Compound & Space group & Functional & Binding energy per atom relative to free atoms [eV atom⁻¹] & measured \\
\hline
cubic Cs$_2$AgSbCl$_6$ & - & r²SCAN & 2.98 & - \\
Cr$_2$N & No. 162 & r2SCAN+rVV10 & 4.58 & cohesive energy = 4.78 eV per atom (hexagonal, atomization enthalpy at 298 K, thermochemical cycle) \\